formula  symmetry  system  method  remark  result
conversion of surface-bound CH$_{3}$CH$_{2}$I to surface-bound CH$_{3}$CHI and one H adatom on Ir(111) with acac preadsorbed at an areal density of 3.1 nm⁻²  -  1.61 nm² cell, acac: acetylacetonate  harmonic transition-state theory on r²SCAN+rVV10//rev-vdW-DF2  the same calculation in rev-vdW-DF2 missed its lab check on clean surfaces' barriers; the layer rearranges into a higher form than its reference, and a lower one may exist; the layer rearranges into a lower form than its reference; the layer has a lower arrangement that the search missed; the search may have missed a lower arrangement of the layer  log10 of the backward rate constant in s⁻¹ (300 °C, per site at unit coverages) 0.7
CCCC(CF$_{3}$)O adsorbate on Al/Cu-terminated θ-phase CuAl$_{2}$(101)  -  -  rev-vdW-DF2  the surface itself rearranges  shortest bond from adsorbate C to surface Al 1.98 Å; shortest bond from adsorbate C to surface Cu 2.06 Å; shortest bond from adsorbate O to surface Al 1.82 Å; longest C-C bond length within the adsorbate 1.53 Å; C-O bond length within the adsorbate 1.31 Å; longest C-F bond length within the adsorbate 1.36 Å
Ta$_{2}$O$_{5}$ (amorphous)  -  reaction Ta-O + CH3OH → Ta-OCH3 + H-O of one molecule with one Ta-O bond, at a typical 2.03 Å bond making Ta–O–Ta angles of 130° and 135°, target Ta bonded to 6 O, leaving O to 3 Ta  r²SCAN on r²SCAN+rVV10 geometries  barely checked against measurements; a learned potential made the glass; other bonds change too; probably about 0.2 eV too low, to judge by coupled cluster on molecules; the search is unsure in glasses with a metal; the attacked bond doesn't fully break  transition-state energy (relative to the free gas and the empty glass) 2.53 eV
a shorted capacitor of polar (Pca21) HfO2 (111) between Ru(0001) electrodes  -  6 cation planes thick, hcp Ru strained to fit the film, abrupt single-domain model, polarization counted from cubic fluorite, with 1/2 O removed for each outermost cation at its top interface, polarized toward the top interface  TASK on r²SCAN+rVV10 geometries  not checked against measurements  shift of the top interface's electron barrier from the stoichiometric interface's -0.53 eV
SiO2 on the polar faces of GaN  -  O atom (bonded to 2 Si at 1.64 to 1.65 Å with an angle of 139°; 2.3 Å from the defect's centre; 2.6 Å into the amorphous SiO2 from the interface at the Ga face (0001) of GaN) at an O vacancy (charge 0; 0.7 Å into the amorphous SiO2 from the interface at the Ga face (0001) of GaN) in a stack  PBEsol ΔSCF on HSE06 geometries  atoms' shifts narrowly missed their lab check; one small model of the interface  core-level O 1s binding-energy shift (relative to the same atom without the defect) -0.22 eV; initial-state part of the O 1s shift (relative to the same atom without the defect) 0.13 eV; final-state (screening) part of the O 1s shift (relative to the same atom without the defect) -0.35 eV
monoclinic ZrO$_{2}$  P2$_{1}$/c, monoclinic  substitutional Ir on the Zr site, charge 0, spin 1/2, about C1 symmetry, nucleus: O with 1 Ir at 1.98 Å and 2 Zr at 2.08 to 2.11 Å, 1.98 Å from the atom with the most spin  r²SCAN on HSE06 geometries  in a test radical the isotropic part was over 25% off the all-electron value  isotropic ¹⁷O hyperfine coupling a -3.72 MHz; axial ¹⁷O hyperfine coupling b (A∥ = a + 2b) -4.68 MHz
chlorinated monoclinic HfO$_{2}$($\bar{1}$11) with 2.3 terminal Cl per nm² and 6.9 bridging Cl per nm²  -  recoil ejection of HfCl from the surface, kick along the outward surface normal applied to HfCl as a unit, bridging ligands included, 4 Hf-O, 2 Hf-Cl and 2 Cl-Hf surface bonds, Hf 2.16 Å beneath the topmost atom, 1.31 nm² supercell, T = 0 K  HSE06 on r²SCAN geometries  not checked against measurements  frozen-atom removal energy (to take neutral HfCl far away with every atom frozen) 19.01 eV
gaseous TiCl3(NHtBu)  -  name: (tert-butylamido)trichlorotitanium  G0W0@ωB97X-D3(BJ)//ωB97X-D3(BJ)  not checked against measurements  binding energy of occupied level 7 (counted from the highest, with levels of like energy grouped) 12.8 eV; binding energy of occupied level 8 (counted from the highest, with levels of like energy grouped) 13.1 eV; binding energy of occupied level 9 (counted from the highest, with levels of like energy grouped) 13.4 eV; binding energy of occupied level 10 (counted from the highest, with levels of like energy grouped) 13.5 eV; binding energy of occupied level 11 (counted from the highest, with levels of like energy grouped) 14.0 eV; binding energy of occupied level 12 (counted from the highest, with levels of like energy grouped) 14.5 eV
a-InZnO (In:Zn = 1:2)  -  O atom (neighbours Zn at 2.02 Å (which has 4 O), Zn at 2.06 Å (4 O), Zn at 2.08 Å (4 O), In at 2.13 Å (5 O); 2.32 Å from the defect) at an O vacancy (charge +2; the missing O was bonded to 3 In and 2 Zn; nearest metals Zn at 2.2 Å, In at 2.4 Å, In at 2.4 Å, Zn at 2.4 Å and In at 2.6 Å)  r²SCAN with a full core hole  such values missed their lab check; a learned potential made the glass  shift of the onset of the O K-edge absorption (relative to the same atom without the defect) 0.33 eV; shift of the centroid of the O K-edge absorption (relative to the same atom without the defect) -0.26 eV
W(NtBu)2(NMe2)2 adsorbed on bare Ti(0001)  -  coverage 0.64 × 10¹⁴ cm⁻², molecular state  r²SCAN+rVV10  partly dissociated, with a bond stretched by over 18%; the slab's magnetism is unchecked; the slab's magnetism is probably much exaggerated; at best metastable, as a reacted form is lower in r2SCAN+rVV10  shortest bond from adsorbate W to surface Ti 2.44 Å; shortest bond from adsorbate C to surface Ti 2.45 Å; shortest bond from adsorbate N to surface Ti 2.02 Å; shortest bond from adsorbate H to surface Ti 1.98 Å; largest change in W-N bond length on adsorption 0.446 Å; largest change in C-H bond length on adsorption 0.099 Å
α-cristobalite SiO2(101) with 4.9 single silanols per nm²  -  band of the O-H stretch of weakly hydrogen-bonded OH bonded to Si (one mode per cell) at the reacting site before the step O-HfBr3* + H2S → O-HfBr2(SH)* + HBr (earlier: HfBr4 binds at O-H and loses Br as HBr), 1.6 nm² cell  r²SCAN+rVV10  not checked against measurements  infrared intensity (per cell, field normal to the surface) 120 km/mol
clean RuO$_{2}$(110) surface  -  ordered monolayer of the amine C8H19N (R-NH2 → RNH2*, R = octyl), areal density 3.4 nm⁻², 2-molecule supercell  rev-vdW-DF2  this kind of calculation missed its lab check; r2SCAN+rVV10's magnetism here may be an artefact; such tilts were far too large; without spin, though the layer may be magnetic  mean tilt of the tails from the surface normal 55.5 degrees
a-GaZnO (Ga:Zn = 1:2)  -  O atom (bonded to 4 Zn at 1.93 to 2.26 Å), non-defective cell, melt-quench realization 4  r²SCAN with semicore states  such values missed their lab check; a learned potential made the glass  quadrupole coupling C_Q of ¹⁷O 3.83 MHz
the reaction CHCHCHCHCHCH* + O* → CHCHCHCCHCH* + OH* on Rh(100)  -  -  RPBE//rev-vdW-DF2  not checked against measurements  reaction energy (each species adsorbed separately) -0.14 eV
MoSi$_{2}$  I4/mmm, tetragonal  cleavage along a (001) plane decorated with B interstitials, C11b structure, 2.44 B per nm² or 1 per 4 primitive cells of the plane, charge-neutral cell, cleaved between atomic planes 1.33 Å apart, Si-terminated on both sides, B at the relaxed surface after cleavage  r2SCAN  -  Bader charge of B -1.66 e; shortest B-Si distance 1.864 Å; height of B above the outermost host atom 0.38 Å
4H-SiC  P63mc  B on Si's site next to C on Si's site, in its lowest form at each charge  HSE06  not checked against measurements  relaxation volume (charge 0) -13.5 Å³; slope of the formation energy with tensile biaxial strain in the (001) plane (charge 0) 319 meV/%; slope of the formation energy with tensile strain under uniaxial stress along [100] (charge 0, minimum over orientations) 76 meV/%; slope of the formation energy with tensile strain under uniaxial stress along [100] (charge 0, maximum over orientations) 181 meV/%